First-principles data

crystal, space group, functional, shear modulus [GPa], modulus of elasticity in tension [GPa], ν, mass density [g/cm3], incompressibility K [GPa], universal anisotropy index (5G_V/GR + KV/KR − 6)
Ag₂SnTe₂, Pm, r2SCAN+rVV10, 9.3, 25.4, 0.37, 7.05, 29.8, 2.1
Ti6ZnAl, P4/mmm, r²SCAN, 63.9, 160, 0.25, 4.81, 108, 0.54
ZrTi₂Zn₉, R3̄m, r²SCAN, 69.1, 173, 0.25, 7.15, 116, 0.08
PtZnAl₄, I4₁/amd, r²SCAN, 50.9, 132, 0.30, 5.94, 108, 0.34
C12H8CdI2N2, C2/c, r2SCAN+rVV10, 4.5, 12.2, 0.35, 2.73, 12.6, 6.1
TaPt₆Cu, P4/mmm, r²SCAN, 92.3, 248, 0.34, 19.6, 259, 0.33
YAgZn₃, Cmcm, r²SCAN, 15.7, 44.3, 0.41, 7.01, 86.2, 4.4
Fe₂CoNi₉, P4/mmm, r²SCAN, 98.5, 256, 0.30, 8.97, 211, 1.2
ScSn₂, I4₁/amd, r²SCAN, 38.6, 97.5, 0.26, 6.64, 67.3, 0.49
VPd₄Cu, Pmmm, r²SCAN, 61.2, 165, 0.35, 10.6, 177, 1.5
Sc₅Ni₄Au, P4/mmm, r²SCAN, 43.7, 116, 0.33, 6.67, 117, 0.07
Sr₂CeTa₂N₆, I4/mmm, r²SCAN, 79.2, 203, 0.28, 7.71, 153, 0.51
Y₆CoRh₅, Cmmm, r²SCAN, 42.9, 114, 0.32, 7.70, 108, 0.05
Sc₄NiIn₃, P4/mmm, r²SCAN, 42.5, 108, 0.27, 5.86, 79.6, 0.52
ZrRhIn₂, Cmcm, r²SCAN, 44.4, 117, 0.32, 8.76, 110, 1.3
Y2MnSnO6, R3, r2SCAN+U, 58.4, 154, 0.31, 5.66, 131, 0.28